{"formula": "m-HfO2", "case": "(N_i–H_i) defect complex, most stable configuration of each charge state", "xc": "DFT-HSE06", "remark": "not checked against measurements", "CTL (+2/0) referenced to the valence band edge, cell volume changed hydrostatically by -1.5% [eV]": 2.075, "CTL (+2/0) referenced to the valence band edge, cell volume changed hydrostatically by +1.5% [eV]": 2.124, "defect level E(+2/0) − Ev, (001) biaxial strain of -2% [eV]": 2.101, "defect level E(+2/0) − Ev, (001) biaxial strain of +2% [eV]": 2.140, "(+2/0) charge transition level above the VBM at -1% strain under uniaxial stress along [100] [eV]": 2.082, "(+2/0) charge transition level above the VBM at +1% strain under uniaxial stress along [100] [eV]": 2.111}
{"formula": "amorphous In-Zn oxide (In:Zn = 1:2)", "case": "O atom (bonded to 1 In and 3 Zn at 1.99 to 2.15 Å), defect-free, quenched sample 2", "xc": "DFT-r2SCAN", "remark": "such values missed their lab check; a learned potential made the glass", "¹⁷O quadrupole coupling C_Q (eQV_zz/h) [MHz]": 2.87, "electric field gradient asymmetry parameter": 0.71}
{"formula": "monoanion [WO(HO2)(O2)2(H2O)]⁻ in water solution", "case": "pentagonal bipyramidal, singlet, ligand bound by 5 O, protonated at O; ligand, in any protonation state: peroxide", "xc": "ωB97M-V/SMD//B3LYP-D4 with 12 explicit outer waters", "total IAO charge of the explicit outer hydration shell [e]": -0.14}
{"formula": "clean Ta(110)", "case": "ordered monolayer of the thiol C10H5F17S (R-SH → RS* + ½ H2, R = 1H,1H,2H,2H-perfluorodecyl), 2.61 molecules per square nanometre, with 1 in the computational cell", "xc": "BEEF-vdW on rev-vdW-DF2 geometries", "remark": "this kind of calculation missed its lab check; such changes were mostly too negative", "work function shift relative to the uncoated surface [eV]": -0.69}
{"formula": "Ba–Os pair (neutral atoms, isolated)", "case": "zero of energy at infinitely separated atoms, lowest electronic state obtained", "xc": "scalar-relativistic MP2", "remark": "not checked against measurements", "energy relative to the separated atoms at R = 1.1 Å [eV]": 205.7}
{"formula": "polar orthorhombic (Pca21) ZrO2 with In on 12.5% of the cation sites and compensating vacancies on 3.12% of the O sites", "case": "σ = 0, single SQS configuration, Zr28In4O62", "xc": "DFT-HSE06", "remark": "not checked against measurements", "lattice constant a [Å]": 5.269, "b-axis lattice parameter [Å]": 5.077, "unit-cell edge c [Å]": 5.108}
{"formula": "the reaction Al(C2H5)(dmap)* → Al(C2H5)* + dmap* on Al/Ni-terminated NiAl(110)", "case": "dmap: 1-dimethylamino-2-propoxide", "xc": "r2SCAN+rVV10//rev-vdW-DF2", "remark": "this method puts whole depositions too far uphill", "ΔE_rxn (species adsorbed separately) [eV]": 0.83}
{"formula": "gas-phase dissociation ZnEt(nPr) → ZnEt + nPr", "xc": "r2SCAN-D4//ωB97X-D3(BJ)", "remark": "not checked against measurements", "energy required to break the bond at T = 0 K [eV]": 2.61}